Crystal & Space group & Functional & Result \\
\hline
Au2CeBr6 & C2/c, #15 & r²SCAN+rVV10 & theoretical lowest direct bandgap including spin-orbit interaction 0.13 eV \\
V4ZrHf & F222, #22 & DFT-r2SCAN & stiffness coefficient c44 41.4 GPa; stiffness coefficient c55 22.1 GPa; stiffness coefficient c66 27.2 GPa \\
Au14SbAs & Amm2 & DFT-r2SCAN & As 4s orbital occupancy per atom 1.9; occupied As 4s band center relative to the Fermi level -10.84 eV; As 4p orbital occupancy per atom 3.5; occupied As 4p band center relative to the Fermi level -4.09 eV \\
AmCrO3 & Pnma, #62 & r²SCAN+U & conduction-band effective mass 6.00 m_0 \\
C4H10N4O6 & P2_1/c, #14 & r²SCAN+rVV10 & Pugh's ductility index (B/G) 2.35; longitudinal elastic wave velocity (vl) 4.47 km/s; transverse wave speed cT 2.33 km/s; average speed of sound 2.61 km/s; Debye temperature 382 K; minimum lattice thermal conductivity κ_min 1.2 W/m-K \\
Al2GaRuSc3Ge2 & Amm2, #38 & DFT-r2SCAN & Fermi-level DOS projected onto Ge 4p orbitals (per eV per Ge atom) 0.083 \\
HfCoLa2O6 & P2_1/c, #14 & r²SCAN+U & nearest-neighbour Hf–O distance 2.07 Å; nearest-neighbour Co–O distance 2.13 Å; nearest-neighbour La–O distance 2.39 Å \\
Bi3Ba2Sb2 & C2/m, #12 & r²SCAN+rVV10 & ħω_p (intraband, unscreened) 3.80 eV; lowest bare plasma energy over all polarisations 2.16 eV; lowest plasmon excitation energy 11.19 eV; plasmonic quality factor −ε1/ε2 at 633 nm 0.11; percentage of solar radiation absorbed by an opaque slab 45 %; light transmittance τv of a 10 nm layer 26 % \\
AuTiSc2O & P4/mmm, #123 & DFT-r2SCAN & Sc 3d orbital occupancy per atom 1.9; occupied Sc 3d band center relative to the Fermi level -2.25 eV; Ti 3d orbital occupancy per atom 2.8; occupied Ti 3d band center relative to the Fermi level -1.52 eV; Au 5d orbital occupancy per atom 9.5; occupied Au 5d band center relative to the Fermi level -4.96 eV \\
EuIn2P2 & P63/mmc & r²SCAN+rVV10 & real dielectric function ε1(633 nm) 12; imaginary permittivity ε″ at 633 nm 2.9 \\
PuThCa2N4 & P2/m, #10 & DFT-r2SCAN & m*_DOS (electrons) 15 m_0; effective density of states for electrons at T = 300 K 1.4e+21 cm^-3; gap to the next-higher conduction band in the same spin channel 0.00 eV; effective mass (holes) 1.1 m_0; hole density-of-states effective mass 1.0 m_0; 300 K effective density of valence-band states NV 2.7e+19 cm^-3 \\
Pd9Sc2Te & P4/mmm, #123 & DFT-r2SCAN & Sc 3d orbital occupancy per atom 1.7; occupied Sc 3d band center relative to the Fermi level -2.66 eV; Pd 4d orbital occupancy per atom 9.3; occupied Pd 4d band center relative to the Fermi level -2.76 eV; Te 5s orbital occupancy per atom 1.8; occupied Te 5s band center relative to the Fermi level -12.38 eV \\